Simulation summary

According to r2SCAN+rVV10, the (001) surface of anti-Ruddlesden-Popper Ca4Sb2O in I4/mmm has an E_vac − E_VBM of 3.8 eV. In the lab, As2Se3 (phase not stated) shows a formation enthalpy of -103 kJ/mol (single crystal, 298.15 K, uncertainty 21 kJ/mol, direct synthesis calorimetry). According to r2SCAN+D4, arsenic selenide in C2/m has a formation energy per atom of -0.1 eV/atom. At the r2SCAN+rVV10 level, the (131) surface of VZnS3 in C222_1 (remark: may be polar) shows an E_surf of 0.2 J/m^2. According to DFT-r2SCAN, the (110) surface of CrLu3Pr3SbTe in Pnnm has an E_surf of 0.8 J/m^2. According to vdW-DF-cx, PdS2O7 in Cmcm has a formation energy per atom of -1.0 eV/atom. According to DFT-r2SCAN, the (010) surface of GaTi4B7 in Cmcm has an E_surf of 0.3 J/m^2. According to r2SCAN+rVV10, Mn3MoNbP5 in P2_1/m has a mean atomic volume of 14 Å3/atom. At the r2SCAN+U level, Cu3ZnFe8O16 in P-4m2 shows a formation energy per atom of -1.4 eV/atom. At the DFT-r2SCAN level, Al3FeCeSi in P2_1/m shows a modulus of rigidity (G) of 58.9 GPa and an elastic modulus (E) of 143 GPa. According to r2SCAN+DMFT at 600 K with a fixed double counting, Mn3Ru in Immm (double counting: fixed, bands: r2scan, kelvin: 600) has a magnetic-ion PDOS normalized to the total DOS at the poorer DMFT gap edge (0 when the gap is absent or determined by a wide band) of 0.00 %. According to r2SCAN+rVV10, MoMgF8 in P2_12_12 has a magnetic moment per atom of 0.0 μB per atom. At the DFT-r2SCAN level, Re2W2ScC4 in P3m1 shows a mean atomic volume of 11 Å3/atom. At the DFT-HSE06 level, Ta3LiK2O9 in Cmmm shows a calculated E_gap of 3.6 eV. At the DFT-r2SCAN level, V5Mn2Zn3 in Pmmm shows a calculated E_gap of 0.0 eV. At the DFT-r2SCAN level, ReBeN3 in C2/m shows a formation energy per atom of -0.2 eV/atom. According to DFT-r2SCAN, TiY2N2 in C2 has a magnetic moment per atom of 0.0 μB per atom. At the DFT-r2SCAN level, BP3N6 in C2 shows a theoretical density of 3.23 g/cm³, an E_hull (compound itself excluded from the hull) of 337 meV atom⁻¹ and an E_coh per atom of 4.78 eV/atom. According to DFT-r2SCAN, Ta3Ni2Ga in Cmcm has a mean atomic volume of 15 Å3/atom. At the DFT-r2SCAN level, SmAuAl3 in I4mm shows a theoretical density of 7.17 g/cm³, an E_hull (compound itself excluded from the hull) of -43 meV atom⁻¹ and a DOS at the Fermi level of 0.22 per eV per atom. According to DFT-HSE06, Al2MgSe4 in I-4 has a calculated smallest valence-to-conduction band separation at the same k-point of 3.72 eV and a calculated band gap with SOC of 3.60 eV. According to DFT-r2SCAN, the (011) surface of Rb2LaF5 in Pnma has an E_surf of 0.3 J/m^2. At the r2SCAN+rVV10 level, Sn3Sc2N4 in R3m shows a calculated E_gap of 0.0 eV. At the r2SCAN+rVV10 level, LaSnTaO6 in P21/c shows a formation energy per atom of -3.0 eV/atom. According to DFT-r2SCAN, Hf3O5 in P21 (remark: the magnetic order is undecided) has a maximum on-site magnetic moment of 0.12 μB, a net magnetization of 0.02 T and a magnitude of the spin polarisation P at the Fermi energy of 27 %.